Calculated properties

Q: What does DFT (r2SCAN) give for an O atom (bonded to 3 Ga; 3.52 Å from the defect) at an O vacancy holding one H (charge -1; as H on metal; the missing O was bonded to 3 Ga; nearest metals Ga at 1.6 Å, Ga at 1.7 Å, Ga at 2.2 Å, Ga at 3.2 Å and Ga at 3.3 Å) in amorphous Ga-Zn oxide (Ga:Zn = 5:1) (remark: not checked against measurements; a learned potential made the glass; metals trap two of the electrons; without the cell's charged background, about 0.2 eV higher per unit of positive charge; with the core hole its sign may differ)?
A: The initial-state O 1s core-level binding energy shift relative to the O average in the defect-free film is -0.02 eV and the initial-state O 1s core-level binding energy shift relative to the same atom in the defect-free structure is -0.07 eV.

Task: estimate the HSE06 at r²SCAN's lattice result for a C dopant on an O site paired with a La dopant on a Zr site (C(O)–La(Zr)) in monoclinic zirconia (space group P21/c) (charge -1, at a 4-fold site of O, C1 symmetry).
Answer: length of the defect's C-O bond 1.518 angstrom

Q: What does ωB97M-V/SMD//B3LYP-D4 give for the fourth transition state in the aqueous cleavage of the Ti-O bond of Ti(OH)F2-OTi(OH)3 (a cluster model of TiO2) by H2O2 (keeping its O-O bond) (3 further explicit waters, etchant at 1 mol/L, a path on which the metal first binds the new group; at this point: Ti-O breaks)?
A: The bond order (Wiberg) of the Ti–O linkage to the departing fragment is 0.07, the IAO-derived charge of the titanium center is 1.52 e and the IAO-derived partial atomic charge on the O being displaced is -0.69 e.

Q: What does hybrid DFT (HSE06) give for a Si dangling bond (backed by two Si and one Ge, a model of the Pb1 centre) near the interface of SiO2 on strained Si0.5Ge0.5(001), lattice-matched in-plane to Si (1.0 Å into the Si0.5Ge0.5 from interface 1, total charge -1, reaction: Si-H → H in one of that atom's back bonds) (remark: one path at one site in one model; the bonds that change differ from those named; this method missed its lab check)?
A: The energy of the final state relative to the neutral passivated site alone and an electron at the conduction edge of Si0.5Ge0.5 is 2.09 eV.

Task: estimate the HSE06 on r²SCAN geometries result for an O atom (bonded to 4 Zn at 1.94 to 2.03 Å) in amorphous oxide of In and Zn in the atomic ratio 1:1 (defect-free, quenched sample 6) (remark: such values missed their lab check; a learned potential made the glass).
Answer: oxygen-17 quadrupolar coupling C_Q 2.95 MHz

Task: estimate the r²SCAN with half a core hole result for an O atom (neighbours In at 2.07 Å (which has 5 O), In at 2.10 Å (6 O), In at 2.17 Å (6 O), In at 2.38 Å (6 O)) in amorphous oxide of In and Zn in the atomic ratio 5:1 (defect-free, quenched sample 4, 1 eV broadening, energy scale calibrated to ZnO's measured peak) (remark: such values missed their lab check; a learned potential made the glass).
Answer: O K-edge absorption onset at a cross section of 0.25 Mb 531.48 eV, O K-edge XAS centroid (528–548 eV) 538.57 eV, O K-edge XANES peak energy (peak 1 of 3) 533.3 eV, position of the 2nd of 3 oxygen K-edge absorption peaks 535.7 eV and energy position of peak 3 of 3 in the O K-edge absorption spectrum 539.2 eV

Task: estimate the PBEsol on HSE06 geometries result for a W dopant on a Hf site paired with a Zr dopant on a Hf site (W(Hf)–Zr(Hf)) in m-hafnium oxide (charge 0, spin 1, about C1 symmetry, nucleus: W with 7 O at 2.02 to 2.20 Å, part of the defect and with the most spin) (remark: transition-metal guests' couplings missed their lab check; the orbital term is left out, and may be large; the isotropic part lacks core polarization).
Answer: ¹⁸³W anisotropic HFCC (A∥ − A_iso)/2 9.78 MHz

Task: estimate the r²SCAN with HSE06 band edges result for interstitial Pd in HfSiO4 (space group I41/amd) (in the growth that favours it most, with chemical potentials relative to the elements of 0 eV for Pd) (remark: a lower state may be missing; an unsure finite-size correction; not checked against measurements).
Answer: formation energy E_f of the defect with charge +4 for a Fermi level at the top of the valence band -2.11 eV and formation energy E_f of the defect with charge +3 for a Fermi level at the top of the valence band -1.52 eV

Task: estimate the ωB97M-V/SMD//B3LYP-D4 result for the aqueous cleavage of the Si-O bond of Si(OSiH3)(OH)2-OH (a cluster model of SiO2) by H2F3⁻ (3 further explicit waters, etchant at 1 mol/L, associative path) (remark: this method missed its lab check; the change with temperature is unreliable).
Answer: Gibbs free energy barrier at 80 °C (largest rise from the reactants or any preceding minimum) 56.3 kJ mol⁻¹ and decadic logarithm of the Eyring–Polanyi rate per bond in s⁻¹ at 80 °C with etchant at 1 mol dm⁻³ 4.5

Q: What does DFT (r2SCAN) give for an interstitial Sb atom (Sb(i)) in trimolybdenum silicide (Mo3Si) (space group Pm-3n) (remark: not checked against measurements; it pushes an atom of Si off its site)?
A: The Sb defect formation energy (reference: elemental bulk Sb) is 7.83 eV.

Q: What does ωB97M-V//ωB97X-D3(BJ) (ωB97X-V for some structures) give for the gas-phase protolysis Ru(CH3)Cp(CO)2 + HCOOH → Ru(HCOO)(CH3)(CO)2 + CpH (remark: this method missed its lab check on activation energies; part of the path wasn't followed, so the barrier may be higher)?
A: The 298 K activation enthalpy for the singlet channel measured from the separated-reactant asymptote is 143.3 kJ mol⁻¹.

Task: estimate the HSE06 ΔSCF on r²SCAN+rVV10 geometries result for a surface O atom (bonded to 2 H; accepting an H bond from O, donating an H bond to F, donating an H bond to O; 0.2 Å above the adsorbate-free surface's top heavy atom) beside reacted HF (split into F (on Al) and H2O (with OH from the slab, with no bond to the surface)) on hydroxylated α-Al2O3(0001) substrate with 5.1 × 10¹⁴ terminal and 5.1 × 10¹⁴ bridging OH groups per cm² (coverage 0.73 per nm²) (remark: its lab check passed, but had no case like this; other products may be lower).
Answer: O 1s binding energy (referenced to the vacuum level of the adsorbate-free surface, calibrated to one measured line) 538.58 eV and oxygen 1s core-electron binding energy shift (ΔCEBE) from the same level in the substrate 2.09 eV

Task: estimate the hybrid DFT (HSE06) result for interstitial O near the interface of orthorhombic Hf0.5Zr0.5O2(100) on amorphous SiO2 (0.4 Å into the orthorhombic Hf0.5Zr0.5O2 from interface 2, bonded to 1 Hf + 1 Si + 1 Zr at charge +2, bonded to 1 Hf + 1 Si + 1 Zr at charge -2) (remark: one site in one model; the defect moves or rebonds away from this site; this method missed its lab check).
Answer: (+1/0) charge transition level above the VBM of orthorhombic Hf0.5Zr0.5O2 1.48 eV, thermodynamic (+1/0) charge-state transition level below the CB minimum of orthorhombic-phase Hf0.5Zr0.5O2 4.09 eV, (+1/0) charge transition level above the a-SiO2 VBM 1.93 eV, CTL (+1/0) depth below the a-SiO2 CBM 5.54 eV, (0/-2) charge transition level above the VBM of orthorhombic Hf0.5Zr0.5O2 2.42 eV and thermodynamic (0/-2) charge-state transition level below the CB minimum of orthorhombic-phase Hf0.5Zr0.5O2 3.15 eV

Task: estimate the harmonic transition-state theory on rev-vdW-DF2 result for Si2Cl6* → 2 SiCl3* over Si-terminated TaSi2(10-12) bearing 2.6 N(CH3)2 per nm² (1.53 nm² cell) (remark: this method missed its lab check on clean surfaces' barriers; a lower path, on which other bonds change too, may exist; only an estimate, as no saddle converged; may be too fast, as any rise to the separated fragments isn't counted).
Answer: log₁₀ of the forward rate constant kf (s⁻¹) at 200 °C -1.2, log₁₀ of the forward rate constant kf (s⁻¹) at 300 °C 1.3, log₁₀ of the forward rate constant kf (s⁻¹) at 400 °C 3.0 and log10 of the reactive sticking coefficient at 300 °C, neglecting site blocking by the layer -9.9

Task: estimate the r²SCAN+rVV10 result for Bi2 cluster adsorbed on clean TiC(100) (lowest form found, unreacted with the surface) (remark: this method missed its lab check).
Answer: per-atom dissociation energy of the supported cluster into isolated adatoms 0.54 eV, adatom detachment energy (one atom, final state an isolated adatom) 1.08 eV and Eb = (E_slab + n E_atom − E_cluster/slab)/n 2.81 eV

Q: What does r²SCAN ΔSCF give for a Li dopant on a Zn site paired with a Li dopant on a Zn site (Li(Zn)–Li(Zn)) in zinc-blende ZnSe (charge 0, atom: Li with 4 Se at 2.37 to 2.52 Å, part of the defect) (remark: such values missed their lab check, which had only other elements)?
A: The Li 1s core-level shift with respect to Li_Zn in the -1 charge state is 0.72 eV, the initial-state term of ΔEB(Li 1s) (reference: Li on the Zn site, defect charge -1) is 0.74 eV and the final-state contribution to the Li 1s core-level shift relative to Li on the Zn site in charge state -1 is -0.02 eV.

Task: estimate the DFT (r2SCAN) result for the Ni-H pair (Ni on Cu's site and interstitial H) in Cu (space group Fm-3m) (108-site supercell, 1.64 Å apart, sharing 4 host neighbours, H beside 5 Cu) (remark: not checked against measurements).
Answer: binding energy (positive for attraction) 0.188 eV

Task: estimate the DFT (r2SCAN) result for an O atom (bonded to 1 In and 2 Ga at 1.85 to 2.19 Å) in amorphous In-Ga oxide (In:Ga = 3:1) (defect-free, quenched sample 6) (remark: such values missed their lab check; a learned potential made the glass).
Answer: oxygen-17 quadrupolar coupling C_Q 6.42 MHz and η (EFG) 0.31

Task: estimate the TASK on r²SCAN geometries result for c-Si (Fd-3m) at a substitutional Mn doping level of 7.7×10²⁰ cm⁻³ (atomic fraction 1.56%) (periodic array of neutral dopants, at the undoped r2SCAN lattice, site symmetry -43m, no spin-orbit coupling) (remark: not checked against measurements; its carriers are neither clearly free nor bound; the valence band edge is ill-defined).
Answer: ΔE on doping, lowest split VBM level (majority spin) -0.396 eV, weight of the valence band maximum (VBM) state in its lowest split level, majority spin 51 %, energy of the second-lowest majority-spin VBM-derived level relative to the undoped VBM 0.686 eV and majority-spin spectral weight of the second-lowest level of the split valence band edge 46 %

Q: What does r²SCAN with HSE06 band edges give for interstitial K in InAl3P4 (space group P-43m) (an ordered alloy, in the growth that favours it most, with chemical potentials relative to the elements of -0.84 eV for K) (remark: a lower state may be missing; not checked against measurements)?
A: The formation energy E_f of the defect with charge +1 for a Fermi level at the top of the valence band is 2.66 eV and the formation energy (EF = Eg/2) is 3.86 eV.

Q: What does optB88-vdW//rev-vdW-DF2 give for MoOI3* → MoOI2* + I* on the Si-terminated Mo5Si3(110) surface (remark: this method puts whole depositions too far uphill)?
A: The reaction energy at infinite separation of the adsorbed species is -0.99 eV.

Q: What does a mean-field microkinetic model on r²SCAN+rVV10//rev-vdW-DF2 (worse than guessing on published processes) give for thermal atomic layer deposition of MoSi2 on the Si-terminated (10-11) surface of hexagonal MoSi2 using sequential MoOCl4, SiH4 and H2 pulses (doses: 10 Pa for 2 s then 100 Pa for 10 s then 100 Pa for 10 s, with 5 s purges) (remark: this model missed its lab check; some by-products' volatility is assumed; saturation is unsure, as dense layers rebuild the surface; no growth of MoSi2; that may be false, as this functional puts deposition too far uphill; the amount may depend on the film's assumed reach)?
A: The net number of Mo atoms deposited per unit area per cycle at 400 °C is -0.048 atoms/nm² and the net number of Si atoms deposited per unit area per cycle at 400 °C is -0.095 atoms/nm².

Task: estimate the DFT (r2SCAN) result for a Ga atom (bonded to 4 O; 2.43 Å from the defect) at interstitial H (charge -1; as a hydroxyl; nearest metals Ga at 2.4 Å, Ga at 2.6 Å, Zn at 2.7 Å, Ga at 2.8 Å and Ga at 2.8 Å) in amorphous oxide of Ga and Zn in the atomic ratio 1:1 (remark: not checked against measurements; a learned potential made the glass; metals trap two of the electrons; without the cell's charged background, about 0.2 eV higher per unit of positive charge; with the core hole its sign may differ).
Answer: initial-state Ga 1s core-level binding energy shift relative to the Ga average in the defect-free film 0.14 eV and initial-state Ga 1s core-level binding energy shift relative to the same atom in the defect-free structure 0.22 eV

Task: estimate the HSE06 + transition-state theory with r²SCAN prefactors result for interstitial hydrogen in amorphous indium titanium oxide (In:Ti = 5:1) (mean over samples) (remark: a learned potential made the glass; the activation energy is too high, to judge by measurements on In-Ga-Zn oxides).
Answer: common logarithm of the defect's diffusion coefficient in cm² s⁻¹, charge state +1, 100 °C -18.4, common logarithm of the defect's diffusion coefficient in cm² s⁻¹, charge state +1, 200 °C -14.8, common logarithm of the defect's diffusion coefficient in cm² s⁻¹, charge state +1, 300 °C -12.4 and common logarithm of the defect's diffusion coefficient in cm² s⁻¹, charge state +1, 400 °C -10.7

Q: What does transition-state theory on PBEsol give for a single Ge adatom on Ge(100)-(2×1), with one H on each dimer atom (remark: the same calculation in r2SCAN+rVV10 missed its lab check on barriers; the prefactor is assumed, and may be tenfold off)?
A: The per-path rate constant for hopping in the direction with the second-lowest barrier at 25 °C is 5.5e-07 s⁻¹, the per-path rate constant for hopping in the direction with the second-lowest barrier at 100 °C is 0.0047 s⁻¹, the per-path rate constant for hopping in the direction with the second-lowest barrier at 250 °C is 150 s⁻¹ and the per-path rate constant for hopping in the direction with the second-lowest barrier at 400 °C is 51000 s⁻¹.

Q: What does DD-r²SCAN + one-dimensional multiphonon theory with HSE06 coupling give for a Rh dopant on a Si site (Rh(Si)) in β-silicon carbide (net spin 1 μB at charge 0 and 2 μB at charge -1) (remark: such values missed their lab check badly, and real capture can be far faster)?
A: The direct MPE electron capture cross section at room temperature (initial charge 0) is 1.5e-14 cm².

Q: What does HSE06 on r²SCAN geometries give for Mo interstitial in a-GeSe (charge +6, Fermi level at mid-gap, mean over cells' lowest sites) (remark: not checked against measurements; a learned potential made the glass; charge or spin leaves the guest in some cells; an electronic state is unsure)?
A: The solution energy relative to a free Mo atom is -1.54 eV.

Task: estimate the HSE06 ΔSCF on r²SCAN+rVV10 geometries result for a surface O atom (bonded to H and Si, and to Sr of the adsorbate; 0.1 Å above the adsorbate-free surface's top heavy atom; one of 2 alike) beside reacted Sr(C5Me5)2 (split into C10H15Sr (on O) and C10H16 (with H from the slab, with no bond to the surface)) on α-cristobalite SiO2 (101) with silanol number αOH = 4.9 nm⁻² (single silanols) (coverage 0.61 per nm²) (remark: its lab check passed, but had no case like this; other products may be lower).
Answer: O 1s binding energy (referenced to the vacuum level of the adsorbate-free surface, calibrated to one measured line) 539.06 eV and oxygen 1s core-electron binding energy shift (ΔCEBE) from the same level in the substrate 1.10 eV

Task: estimate the ωB97M-V/SMD//B3LYP-D4 result for H3O⁺-promoted acid hydrolysis of the Si-Br bond of the halogen-etched Si model cluster Si(SiH3)3-Br in water (2 further explicit waters, etchant at 1 mol/L, associative path) (remark: this method missed its lab check; probably too high, as the hydronium must stay beside the bond).
Answer: G_rel of the reactant complex (RC) at 25 °C, with the infinitely separated reactants set to zero 33.7 kJ mol⁻¹, Gibbs free energy of the intermediate (adduct) relative to the separated reactants at 25 °C 56.1 kJ mol⁻¹ and product-complex free energy at 25 °C, referenced to the free reactants 70.0 kJ mol⁻¹

Task: estimate the PBEsol on HSE06 geometries result for Au on Si's site next to S on Si's site in diamond cubic Si (space group Fd-3m) (charge +1, spin 1, about C3v symmetry, nucleus: Si with 4 Si at 2.35 to 2.36 Å, 5.93 Å from the atom with the most spin, mean of 6 alike) (remark: the ground state is unsure).
Answer: spin-up minus spin-down electron count in the atom's Voronoi cell 0.035 electrons

Task: estimate the DFT (r2SCAN) result for Co diffusion along the Σ = 5 symmetrical [001] tilt boundary on the (310) plane in body-centred cubic Nb (remark: this method missed its lab check).
Answer: diffusion barrier of the Co_NbV_Nb pair along [001] 1.58 eV and diffusion barrier of the Co_NbV_Nb pair along [1-30] 1.58 eV

Q: What does rev-vdW-DF2 on r²SCAN+rVV10 geometries give for one H2O molecule in borosilicate glass (BSG) with 4 B atoms per 15 Si atoms (Si30B8O72 cell) (remark: not checked against measurements; the glass is a bond-switching model; in some cells what the saddle joins is unconfirmed, or the barrier is only a lower bound for its path, or a lower path may be missing)?
A: The median activation energy of permeability for 5 model cells (peak of the lowest-barrier path across the glass, gas-phase reference) is 0.29 eV and the median migration energy Em of 5 model cells (deepest site to the peak of the lowest-barrier path across the glass) is 0.96 eV.